First-principles data

gaseous FeI was studied in r²SCAN-D4//PBE0-D3(BJ) (remark: a ground state's spin is unsure), where its energy of the sextet relative to the quartet equals -0.9 kJ/mol.